First-principles data

formula; space group; case; functional; result
potassium electro-sodalite (K4Al3Si3O12); -; -; DFT (r2SCAN); energy above the convex hull 15 meV per atom
Ba6In5N; R-3c; -; DFT (r2SCAN); heat of formation -0.63 eV atom⁻¹
MnTiN2; I41/amd; -; r²SCAN + SOC; "orbital moment per Mn atom (M ∥ c) -0.007 μ_B; μ_orb of Mn (spins ∥ a) 0.000 μ_B"
Sr4AgAu; P4/mmm; -; DFT (r2SCAN); spin polarisation of the current -24 %
PdCu3Au3; R-3; -; DFT (r2SCAN); "electric field gradient (EFG) Vzz at gold nuclei 1.96 ×10²¹ V/m²; Au-site field-gradient asymmetry parameter 0.82; unsigned quadrupole coupling constant (QCC) of Au 25.9 MHz; highest NQR transition frequency for Au 14.3 MHz"
Sc3Ru2PtGa3; P-62m; -; DFT (r2SCAN); "electric field gradient (EFG) Vzz at platinum nuclei 25.6 ×10²¹ V/m²; Pt-site field-gradient asymmetry parameter 0.00"
Li2TlCrF6; C2/c; -; r²SCAN + SOC; magnetic anisotropy energy density 0.017 MJ/m³
RuPSe; P21/c; Cl_{Se}; DD-RSH-CAM; "ε(+1/0) − Ev 0.13 eV; Ec − ε(+1/0) 0.49 eV; ε(0/−1) − Ev 0.44 eV; Ec − ε(0/−1) 0.18 eV"
InIrCl6; C2; -; r²SCAN+rVV10; "unsigned quadrupole coupling constant (QCC) of Ir 20.4 MHz; highest NQR transition frequency for Ir 10.3 MHz"
Bi3OsO8; P-1; -; DFT (r2SCAN); "electric field gradient (EFG) Vzz at osmium nuclei 16.3 ×10²¹ V/m²; Os-site field-gradient asymmetry parameter 0.29; unsigned quadrupole coupling constant (QCC) of Os 338 MHz; highest NQR transition frequency for Os 171 MHz"
HfRh2Ir; P4/mmm; -; DFT (r2SCAN); "electric field gradient (EFG) Vzz at iridium nuclei -7.70 ×10²¹ V/m²; Ir-site field-gradient asymmetry parameter 0.00; unsigned quadrupole coupling constant (QCC) of Ir 152 MHz; highest NQR transition frequency for Ir 75.9 MHz"
In3GaSn; P21/m; -; DFT (r2SCAN); energy above the convex hull 87 meV per atom